Computed values

r2SCAN predicts that ZrNb3B4 (Pmm2, #25) has an electric field gradient Vzz at Zr of -1.78 ×10²¹ V/m², a (Vxx − Vyy)/Vzz at the Zr site of 0.37, a magnitude of CQ(Zr) of 7.56 MHz and a highest-frequency Zr NQR line of 2.21 MHz. r2SCAN gives monoclinic LaTaO4 an electron occupation of the 2p subshell per oxygen atom of 4.8 and an O 2p-band center vs. VBM (occupied states) of -1.89 eV. r2SCAN gives YScAgAu (P4mm, #99) a formation energy per atom of -0.59 eV atom⁻¹. r2SCAN+U predicts that RaYCuFeO5 (P4mm) has a Fe–O nearest-neighbor distance of 1.85 Å, a Cu–O nearest-neighbor distance of 1.95 Å, an Y–O nearest-neighbor distance of 2.38 Å and a Ra–O nearest-neighbor distance of 2.78 Å. r2SCAN shifted to the HSE06 gap gives KTl2Rh3F12 (R-3m, #166) a RI at 589 nm (polarization ⊥ c) of 1.88 and an index of refraction along c at a wavelength of 589 nm of 1.84. r2SCAN gives CuGe2SiP4 (I-42m, #121) a C_abs/V of a small sphere in water (400–700 nm) of 7.7 μm²/μm³ and a C_abs/V of a small sphere in water (700–1350 nm) of 11 μm²/μm³. r2SCAN+U predicts that MnGe2F6 (C2/c, #15) has a ⟨V_Bader⟩(Mn) of 10.4 Å³, a ⟨V_Bader⟩(Ge) of 18.2 Å³ and a ⟨V_Bader⟩(F) of 14.5 Å³. r2SCAN gives K2PO4 (P21/c) a formation energy per atom of -2.24 eV atom⁻¹. r2SCAN predicts that ThTl (Pbcm) has an electron occupation of the 6d subshell per thorium atom of 2.8, an occupied Th 6d band center relative to the Fermi level of -1.63 eV, an electron occupation of the 5f subshell per thorium atom of 0.4, an occupied Th 5f band center relative to the Fermi level of -1.05 eV, an electron occupation of the 6s subshell per thallium atom of 1.3 and an occupied Tl 6s band center relative to the Fermi level of -6.63 eV. r2SCAN gives Sr3Pd8Bi (R3m, #160) an electron occupation of the 4d subshell per palladium atom of 9.5, an occupied Pd 4d band center relative to the Fermi level of -2.55 eV, an electron occupation of the 6s subshell per bismuth atom of 1.8, an occupied Bi 6s band center relative to the Fermi level of -11.10 eV, an electron occupation of the 6p subshell per bismuth atom of 3.3 and an occupied Bi 6p band center relative to the Fermi level of -3.28 eV. r2SCAN predicts that TaNi12Si3 (P4/mmm, #123) has a 450 nm reflectance of 56 %, a 550 nm reflectance of 63 %, a 633 nm reflectance of 67 % and a 650 nm reflectance of 66 %. r2SCAN gives SrCu2(BO3)2 (I4/mcm, #140) a hole effective mass in the ab plane of 3.3 m0. r2SCAN+U+rVV10 gives Fr2MoOCl5 (I4mm) a ΔE_hull of 0.0 meV per atom, a mass density of 4.52 g/cm^3 and a ΔEf with SOC of -1.792 eV atom⁻¹. r2SCAN+rVV10 gives AcSbOS2 (P4/nmm) a DOS effective mass md* of the conduction band of 1.1 m0, an effective DOS Nc (T = 300 K) of 3.1e+19 cm⁻³, an energy separation between the two lowest conduction bands of 0.00 eV, a mh* of 0.13 m0, a valence band DOS mass of 0.84 m0 and a 300 K effective density of valence-band states NV of 1.9e+19 cm⁻³. r2SCAN predicts that Sr2AmO4 (Pbam, #55) has a c-axis electron effective mass of 1.9 m0, an electron effective mass along a of 6.0 m0 and a me* along b of 36 m0. r2SCAN+U gives KCoAsO4 (R-3, #148) a bulk elastic modulus of 67 GPa. r2SCAN gives Ba7SiN6 (Pbcn) a Si–N nearest-neighbor distance of 1.80 Å and a Ba–N nearest-neighbor distance of 2.59 Å. r2SCAN+rVV10 gives RbNa2Ge2Br7 (Imm2, #44) a formation energy per atom of -1.22 eV atom⁻¹. r2SCAN gives BaPt2ZnAl (I-4m2) a cell volume per atom of 21.0 A^3/atom. r2SCAN predicts that Zr3Au2Al (P4/mmm, #123) has a formation energy per atom of -0.53 eV atom⁻¹. r2SCAN predicts that Ti2CrPt (P4/mmm) has an electron occupation of the 3d subshell per titanium atom of 2.8, an occupied Ti 3d band center relative to the Fermi level of -2.09 eV, an electron occupation of the 3d subshell per chromium atom of 5.3, an occupied Cr 3d band center relative to the Fermi level of -1.57 eV, an electron occupation of the 5d subshell per platinum atom of 8.9 and an occupied Pt 5d band center relative to the Fermi level of -4.37 eV. r2SCAN predicts that YSc8 (I4/mmm, #139) has a partial DOS of Y 4d states at EF per eV and Y atom of 0.97 and a partial DOS of Sc 3d states at EF per eV and Sc atom of 0.82. r2SCAN gives Nb4Rh (R-3m) a cell volume per atom of 17.1 A^3/atom. r2SCAN gives TlPaF6 (R-3m, #166) an electric field gradient Vzz at Tl of 6.76 ×10²¹ V/m², a (Vxx − Vyy)/Vzz at the Tl site of 0.00, an electric field gradient Vzz at Pa of -22.9 ×10²¹ V/m², a (Vxx − Vyy)/Vzz at the Pa site of 0.00, an electric field gradient Vzz at F of 2.76 ×10²¹ V/m² and a (Vxx − Vyy)/Vzz at the F site of 0.51.